Ni5Lu [P6/mmm] (+2% strain along the [1-100] axis, no transverse cell relaxation) was studied in MACE-MPA-0 (machine-learned potential), where its energy relative to the unstrained structure equals 4.178 meV/atom and its uniaxial stress (+ tensile, − compressive) equals 4.889 GPa.

perovskite barium stannate (biaxial ε∥ = +1.2%, (110) plane) was studied in rigid-ion Morse (force field), where its energy relative to the unstrained structure equals 3.822 meV/atom and its average in-plane normal stress (+ tensile, − compressive) equals 3.568 GPa.